[PBEsol] Mn₄NbTi₃ in Pmmm, W dopant on a Ti site (14-fold site), 1 in 12: substitutional energy = -0.01 eV
[PBEsol+DMFT] MnRhSb in F-43m, (110) surface, 6.4 Å film: largest persistent d-electron local moment in the paramagnet = 3.994 Bohr magnetons, highest instantaneous on-site magnetic moment of the d electrons = 4.076 Bohr magnetons
[r²SCAN+D3(BJ)] Te₈TiZr₃ in C2/m, neutral Te-site vacancy (site 4 of 4), 24-atom cell: average outward breathing displacement of the defect's nearest neighbours = 0.036 Å, largest host-atom relaxation distance = 0.042 Å
[PBEsol] MoNbW₂ in Fm-3m: Voigt-Reuss-Hill Poisson ratio ν_VRH = 0.320
[HSE06] MnRh₃Sc₂(1 0 0) surface in Cmmm, 6.5 Å film: work function Φ = 4.10 eV
[r2SCAN] NP₅W₆ in P-62m: theoretical band gap = 0.00 eV
[HSE06] AlGaIn₂N₄ in P-42m, neutral Al-on-In antisite defect, 32-atom cell: theoretical maximum bandgap in the neighbourhood of the Fermi energy = 2.020 eV, theoretical gap between the highest occupied and lowest unoccupied levels = 2.020 eV
[OFR2] Ni6Cu5Al in Immm (remark: doubtful: it includes the strain energy of another functional's geometry): formation energy from the elements = -0.10 eV atom⁻¹
[LDA] NbTi, slab model of the (110) surface, about 14 Å thick, with Fe for the outermost Nb: density of states within about 0.2 eV of the Fermi energy = 1.655 states/eV per atom, spin polarisation in the vicinity of the Fermi level = -5.85 %, maximum site-projected spin moment = 0.878 Bohr magnetons
[HSE06] B₂CoLaRu(1 0 0) surface in I-4m2, 5.6 Å film (remark: doubtful: it includes the strain energy of another functional's geometry): γ_surf = 2.40 J/m²
[PET-OMat-S (machine-learned potential)] Ag₂MgSe₄Te in Imma: polycrystalline shear modulus in the Voigt-Reuss-Hill approximation = 17.69 GPa, isotropic Young's modulus in the Voigt–Reuss–Hill (VRH) scheme = 48.30 GPa, Voigt-Reuss-Hill Poisson ratio ν_VRH = 0.365, vL (polycrystal) = 3.659 km/s, transverse acoustic velocity vT in polycrystalline form = 1.687 km/s, Debye temperature derived from elastic moduli = 199.5 K
[PBEsol] Cd₅Se₃Te₂(1 0 0) surface in I-4m2, 8.8 Å film: γ_surf = 0.29 J/m²
[SevenNet-0 (machine-learned potential)] TiMnCoGe in F-43m: vL (polycrystal) = 5.225 km/s, transverse acoustic velocity vT in polycrystalline form = 2.146 km/s, Debye temperature derived from elastic moduli = 310.8 K
[PBEsol] AgAuScY in P4mm: density of states within about 0.2 eV of the Fermi energy = 0.741 states/eV per atom, avg. Fermi velocity vF = 4.284 10⁵ m/s, polycrystalline shear modulus in the Voigt-Reuss-Hill approximation = 36.12 GPa, isotropic Young's modulus in the Voigt–Reuss–Hill (VRH) scheme = 95.98 GPa, stiffness matrix element C11 = 132.0 GPa, stiffness matrix element C12 = 68.31 GPa
[PBEsol] MoPtRh(1 1 0) surface in I4mm, 5.8 Å film: density of states within about 0.2 eV of the Fermi energy = 1.209 states/eV per atom
[r2SCAN] Ca₂CoN₂Ni in Pmmm, neutral N-site vacancy (next to 2 Co), 24-atom cell: spin polarisation in the vicinity of the Fermi level = -40.94 %, net magnetic moment of the simulation cell (spin only) = 10.28 Bohr magnetons, maximum site-projected spin moment = 1.769 Bohr magnetons
[r²SCAN+SOC] CuTa₅W₄(1 0 1) surface in P4/mmm, 12.6 Å film: γ_surf = 3.44 J/m²
[SOGGA] β-CdO₄U(0 1 0) surface, 3.5 Å film: EA = 4.38 eV
[HSE06] O₅Sc₆ in C2/m, neutral Sc-site vacancy (site 1 of 2), 33-atom cell: density of states within about 0.4 eV of the Fermi energy = 0.360 states/eV per atom
[r²SCAN+SOC] Al₂Ru₃Ta in P4/mmm, Zr dopant on a Ta site, 1 in 4: substitutional energy = 0.27 eV
[PBEsol] ZrPtPdIn in F-43m, (110) surface, 9.3 Å film: γ_surf = 1.47 J/m²
[r2SCAN] Sc3AsTe in P21/m: cell length a = 6.511 Å, b-axis lattice constant = 3.975 Å, c-axis lattice parameter = 8.799 Å
[PBEsol] Zn2GeO4 in I41/amd, Bi substituting for Ge, 1 in 4 (remark: doubtful): net magnetic moment of the simulation cell (spin only) = 0.208 Bohr magnetons, maximum site-projected spin moment = 0.033 Bohr magnetons
[PBEsol] Al₃Cu₂Rh(1 0 1) surface in P4/mmm, 11.4 Å film: work function Φ = 4.41 eV